Computed values

[r2SCAN+rVV10] (101)-oriented alpha-cristobalite SiO2 with 4.9 Q3 Si-OH surface sites per nm², loss peak (mostly the umbrella of CH3 bonded to Si) in the infrared difference spectrum (after less before, reacting groups only, field normal to the surface, 20 cm-1 line width) of the step O-SiMe3* + AlMe3 → O-AlMe2* + SiMe4 (earlier: SiMe3(NMe2) binds at O-H and loses NMe2 as HNMe2), 1.6 nm² cell (remark: not checked against measurements; the product may have lower forms): IR band strength lost per cell, taken as that of one line with the same peak amplitude = 15 km/mol
[r2SCAN+rVV10] hydroxylated α-Al2O3(1-102), with 4.1 terminal OH and 4.1 bridging OH per nm², loss peak (mostly the O-H stretch of hydrogen-bonded OH bonded to three Al) in the infrared difference spectrum (after less before, reacting groups only, field normal to the surface, 20 cm-1 line width) of the step O-H* + HfCl4 → O-HfCl3* + HCl, 1.2 nm² cell (remark: not checked against measurements; the product may have lower forms): IR band strength lost per cell, taken as that of one line with the same peak amplitude = 570 km/mol